## a-SiO2 with 4.1 OH/nm², reaction O-H* + SiMe3(NMe2) → O-SiMe3* + HNMe2 (first ligand exchange), 1.45 nm² cell
HSE06-D3(BJ)//r²SCAN+rVV10 results
remark: r2SCAN+rVV10 missed its lab check on barriers; a barrierless path may exist; a higher saddle may lie on the way; one patch of a glass that a learned potential made; the saddle covers only a later part of the step
activation barrier (from the start of the path): 0.79 eV
transition-state energy (relative to the separated reactants): -0.64 eV
reverse barrier (from the adsorbed products): 0.92 eV
overall barrier (largest rise from any state to a later one, desorption included): 0.79 eV

## Si(100)-(2×1):H with one H per dimer atom, etch step (*Si)2(*SiH)CF + HF(g) → (*Si)2CHF + *SiHF (HF breaking the C-Si dimer bond; C in place of the reacting Si atom), 1.18 nm² cell
RPBE//r²SCAN+rVV10 results
remark: r2SCAN+rVV10 missed its lab check on barriers
activation barrier (from the adsorbed state): 1.64 eV
transition-state energy (relative to the separated reactants): 1.59 eV
reverse barrier: 3.28 eV